Simulation summary

[r2SCAN+rVV10] melt-quenched amorphous AsSbTe (atomic ratio As:Sb:Te = 50:20:30) (remark: a learned potential made the glass; this method failed its lab check; its conductivities tend to be low): thermal conductivity (Allen-Feldman, 300 K) = 0.158 W m⁻¹ K⁻¹, thermal diffusivity a (T = 300 K) = 0.118 mm²/s
[r2SCAN+rVV10] melt-quenched amorphous Ge–Se–S (8 at.% Ge, 9 at.% Se and 83 at.% S) (remark: a learned potential made the glass; this method failed its lab check; its conductivities tend to be low): thermal conductivity (Allen-Feldman, 300 K) = 0.149 W m⁻¹ K⁻¹, thermal diffusivity a (T = 300 K) = 0.111 mm²/s
[r2SCAN+rVV10] amorphous C58B42 at 1.859 g/cm³ (remark: a learned potential made the glass; this method failed its lab check; its conductivities tend to be low): thermal conductivity (Allen-Feldman, 300 K) = 1.57 W m⁻¹ K⁻¹, thermal diffusivity a (T = 300 K) = 0.866 mm²/s
[r2SCAN+rVV10] amorphous As40Ge20Te40 (remark: a learned potential made the glass; this method failed its lab check; its conductivities tend to be low): thermal conductivity (Allen-Feldman, 300 K) = 0.136 W m⁻¹ K⁻¹, thermal diffusivity a (T = 300 K) = 0.104 mm²/s